Simulation summary

The N_O defect in zircon-type HfSiO4 (net spin 2 μB at charge +3 and 1 μB at charge +2, in a metastable form at charge +2) was studied in r2SCAN (remark: one charge is never the lowest (negative U); the same atoms are lower as another defect; the spin is unsure; such values missed their lab check), where its effective mode energy in charge state +3, one-dimensional +3/+2 configuration coordinate equals 26 meV, its Franck–Condon energy EFC in final charge state +2, from the ground-state geometry of initial charge state +3 equals 1.85 eV, its SHR in charge state +2, from the geometry of charge state +3 equals 44, its effective mode energy in charge state +2, one-dimensional +3/+2 configuration coordinate equals 38 meV and its PL band width W(0 K) for electron capture by the +3 state equals 0.62 eV.
Within HISS, the Sr_La defect in rhombohedral LaAlO3 (#167) (net spin 2 μB at charge +1 and 1 μB at charge 0) (remark: such values missed their lab check) is found to have an effective mode energy in charge state +1, one-dimensional +1/0 configuration coordinate of 28 meV, a Franck–Condon energy EFC in final charge state 0, from the ground-state geometry of initial charge state +1 of 1.30 eV, a SHR in charge state 0, from the geometry of charge state +1 of 36, an effective mode energy in charge state 0, one-dimensional +1/0 configuration coordinate of 31 meV and a PL band width W(0 K) for electron capture by the +1 state of 0.56 eV.
O_As-v_As in As1 Ga1 (net spin 1 μB at charge +1 and 0 μB at charge 0, in a metastable form at charge +1) was studied in HISS (remark: one charge is never the lowest (negative U); one vibration describes it poorly; such values missed their lab check), where its effective mode energy in charge state +1, one-dimensional +1/0 configuration coordinate equals 9 meV, its SHR in charge state 0, from the geometry of charge state +1 equals 39, its effective mode energy in charge state 0, one-dimensional +1/0 configuration coordinate equals 11 meV and its PL band width W(0 K) for electron capture by the +1 state equals 0.08 eV.
Sn_In-v_In in cubic In2O3 (on the In site with 6 O neighbours at a mean 2.18 Å and the In site with 6 O neighbours at a mean 2.19 Å, net spin 2 μB at charge +2 and 1 μB at charge +1) was studied in r2SCAN (remark: one charge would lose its carrier to a band; such values missed their lab check), where its effective mode energy in charge state +2, one-dimensional +2/+1 configuration coordinate equals 23 meV, its Franck–Condon energy EFC in final charge state +1, from the ground-state geometry of initial charge state +2 equals 0.61 eV, its SHR in charge state +1, from the geometry of charge state +2 equals 16, its effective mode energy in charge state +1, one-dimensional +2/+1 configuration coordinate equals 30 meV and its PL band width W(0 K) for electron capture by the +2 state equals 0.40 eV.
Within r2SCAN, the Y_Ge defect in alpha-quartz GeO2 (net spin 2 μB at charge +1 and 1 μB at charge 0) (remark: it has rearranged away from the named sites; the same atoms are lower as another defect; the spin is unsure; such values missed their lab check) is found to have an effective mode energy in charge state +1, one-dimensional +1/0 configuration coordinate of 17 meV, a Franck–Condon energy EFC in final charge state 0, from the ground-state geometry of initial charge state +1 of 1.26 eV, a SHR in charge state 0, from the geometry of charge state +1 of 75 and an effective mode energy in charge state 0, one-dimensional +1/0 configuration coordinate of 13 meV.
Within DD-r²SCAN, Al on Hf's site next to Al on Hf's site in monoclinic HfO2 (P21/c) (net spin 2 μB at charge +2 and 1 μB at charge +1) (remark: the same atoms are lower as another defect; such values missed their lab check) is found to have an effective mode energy in charge state +2, one-dimensional +2/+1 configuration coordinate of 32 meV, a Franck–Condon energy EFC in final charge state +1, from the ground-state geometry of initial charge state +2 of 1.56 eV, a SHR in charge state +1, from the geometry of charge state +2 of 44, an effective mode energy in charge state +1, one-dimensional +2/+1 configuration coordinate of 32 meV and a PL band width W(0 K) for electron capture by the +2 state of 0.55 eV.
Within HSE06, the Mg_B defect in c-BN (net spin 1 μB at charge 0 and 0 μB at charge -1) (remark: such values missed their lab check) is found to have an effective mode energy in charge state 0, one-dimensional 0/-1 configuration coordinate of 97 meV, a Franck–Condon energy EFC in final charge state -1, from the ground-state geometry of initial charge state 0 of 0.46 eV, a SHR in charge state -1, from the geometry of charge state 0 of 3.5, an effective mode energy in charge state -1, one-dimensional 0/-1 configuration coordinate of 119 meV and a PL band width W(0 K) for electron capture by the 0 state of 0.61 eV.
B_Si-Ge_Si in alpha-quartz SiO2 (#154) (net spin 2 μB at charge +1 and 1 μB at charge 0, in a metastable form at charge 0) was studied in HISS (remark: one vibration describes it poorly; such values missed their lab check), where its effective mode energy in charge state +1, one-dimensional +1/0 configuration coordinate equals 77 meV, its SHR in charge state 0, from the geometry of charge state +1 equals 54, its effective mode energy in charge state 0, one-dimensional +1/0 configuration coordinate equals 36 meV and its PL band width W(0 K) for electron capture by the +1 state equals 0.58 eV.
The La_Zr defect in m-ZrO2 (net spin 2 μB at charge +1 and 1 μB at charge 0) was studied in HSE06 (remark: the same atoms are lower as another defect; such values missed their lab check), where its effective mode energy in charge state +1, one-dimensional +1/0 configuration coordinate equals 35 meV, its Franck–Condon energy EFC in final charge state 0, from the ground-state geometry of initial charge state +1 equals 1.50 eV, its SHR in charge state 0, from the geometry of charge state +1 equals 37, its effective mode energy in charge state 0, one-dimensional +1/0 configuration coordinate equals 37 meV and its PL band width W(0 K) for electron capture by the +1 state equals 0.68 eV.
The v_Te defect in Te1 Zn1 (net spin 1 μB at charge +1 and 0 μB at charge 0) was studied in r2SCAN (remark: one charge is never the lowest (negative U); one vibration describes it poorly; such values missed their lab check), where its effective mode energy in charge state +1, one-dimensional +1/0 configuration coordinate equals 8 meV, its SHR in charge state 0, from the geometry of charge state +1 equals 65, its effective mode energy in charge state 0, one-dimensional +1/0 configuration coordinate equals 20 meV and its PL band width W(0 K) for electron capture by the +1 state equals 0.12 eV.
The Ge_P defect in Ga1 P1 (net spin 1 μB at charge 0 and 0 μB at charge -1) was studied in HSE06 (remark: such values missed their lab check), where its effective mode energy in charge state 0, one-dimensional 0/-1 configuration coordinate equals 19 meV, its Franck–Condon energy EFC in final charge state -1, from the ground-state geometry of initial charge state 0 equals 0.22 eV, its SHR in charge state -1, from the geometry of charge state 0 equals 8.1, its effective mode energy in charge state -1, one-dimensional 0/-1 configuration coordinate equals 25 meV and its PL band width W(0 K) for electron capture by the 0 state equals 0.20 eV.
Mg_Ga-v_Ga in Ga1 N1 (net spin 2 μB at charge +2 and 1 μB at charge +1) was studied in HSE06 (remark: the same atoms are lower as another defect; such values missed their lab check), where its effective mode energy in charge state +2, one-dimensional +2/+1 configuration coordinate equals 34 meV, its Franck–Condon energy EFC in final charge state +1, from the ground-state geometry of initial charge state +2 equals 0.62 eV, its SHR in charge state +1, from the geometry of charge state +2 equals 16 and its effective mode energy in charge state +1, one-dimensional +2/+1 configuration coordinate equals 33 meV.
Ga_Zn-v_In in Ga1 In1 O4 Zn1 (#10) (with its cations ordered, on the In site with 6 O neighbours at a mean 2.19 Å, net spin 2 μB at charge +2 and 1 μB at charge +1) was studied in r2SCAN (remark: the same atoms are lower as another defect; one charge would lose its carrier to a band; such values missed their lab check), where its effective mode energy in charge state +2, one-dimensional +2/+1 configuration coordinate equals 23 meV, its Franck–Condon energy EFC in final charge state +1, from the ground-state geometry of initial charge state +2 equals 0.58 eV, its SHR in charge state +1, from the geometry of charge state +2 equals 13, its effective mode energy in charge state +1, one-dimensional +2/+1 configuration coordinate equals 32 meV and its PL band width W(0 K) for electron capture by the +2 state equals 0.42 eV.
The N_O defect in θ-Al2O3 (#12) (on the O site with 3 Al neighbours at a mean 1.79 Å, net spin 0 μB at charge +1 and 1 μB at charge 0) was studied in r2SCAN (remark: such values missed their lab check), where its effective mode energy in charge state +1, one-dimensional +1/0 configuration coordinate equals 70 meV, its Franck–Condon energy EFC in final charge state 0, from the ground-state geometry of initial charge state +1 equals 4.14 eV, its SHR in charge state 0, from the geometry of charge state +1 equals 90 and its effective mode energy in charge state 0, one-dimensional +1/0 configuration coordinate equals 44 meV.
Within HSE06, Ru on Ti's site in rutile TiO2 (P42/mnm) (net spin 1 μB at charge +3 and 2 μB at charge +2) (remark: depends on the cell's size; such values missed their lab check) is found to have an effective mode energy in charge state +3, one-dimensional +3/+2 configuration coordinate of 33 meV, a Franck–Condon energy EFC in final charge state +2, from the ground-state geometry of initial charge state +3 of 0.82 eV, a SHR in charge state +2, from the geometry of charge state +3 of 19, an effective mode energy in charge state +2, one-dimensional +3/+2 configuration coordinate of 36 meV and a PL band width W(0 K) for electron capture by the +3 state of 0.46 eV.
The Mg_Al defect in Al1 N1 (net spin 1 μB at charge 0 and 0 μB at charge -1) was studied in HSE06 (remark: such values missed their lab check), where its effective mode energy in charge state 0, one-dimensional 0/-1 configuration coordinate equals 53 meV, its Franck–Condon energy EFC in final charge state -1, from the ground-state geometry of initial charge state 0 equals 0.80 eV, its SHR in charge state -1, from the geometry of charge state 0 equals 11, its effective mode energy in charge state -1, one-dimensional 0/-1 configuration coordinate equals 65 meV and its PL band width W(0 K) for electron capture by the 0 state equals 0.60 eV.